First-principles data

Ag3Cd (P63/mmc), (0001) surface, 4.8 Å film; RPBE (remark: doubtful: it includes the strain energy of another functional's geometry); surface energy σ 0.4 J m-2
ordered Sc₀.₈Al₀.₂N (100) surface (No. 12), 13.5 Å film; DFT (PBEsol); surface energy σ 3.6 J m-2
FeNi₆ (No. 12); DFT (PBE); a 8.283 Å; lattice constant b 2.493 Å; c-axis lattice parameter 7.491 Å; density 8.802 g/cm3; ⟨dNN⟩ 2.487 Å; conventional unit-cell parameter β 95.75 °
ordered In₀.₅Ga₀.₅Se (No. 6), 2D sheet, 1 layer; HSE06@PBE; calculated electronic band gap 2.4 eV
ZrOS (zirconium oxide sulfide) (No. 156), 2D sheet, 1 layer; rev-vdW-DF2; ⟨dNN⟩ 2.280 Å; thickness between the outermost atoms 2.433 Å; a 3.429 Å
Ge3C (P3m1); DFT (PBEsol); heat of formation 0.6 eV per atom
B₆N₅P (No. 8), C_N center (site 3 of 5), 1 in 15; DFT (PBE) (remark: doubtful); calculated largest gap near EF 0.563 eV
Te₅Se (No. 5); rVV10; bulk modulus K 28 GPa
ordered Cd₀.₅Hg₀.₅Te (No. 156); DFT-LDA; heat of formation -0.2 eV per atom
wurtzite InAs (P63mc), (11-20) surface, 8.7 Å film; DFT (PBE); CBM depth below vacuum 4.1 eV [expt.: InAs (zincblende, F-43m): electron affinity 4.9 eV (298 K)]
NbMoGe₄ (No. 26), Sn_Ge center (site 1 of 4), 6.25% Sn; DFT-LDA; density of states within about 0.4 eV of the Fermi energy 0.388 states/eV per atom
CoNbO₄ (100) surface (No. 12), 17.3 Å film; BLYP (remark: doubtful: the gap is so narrow that the bands may be crossed or inverted); calculated lowest direct band-gap energy E_dir 0.087 eV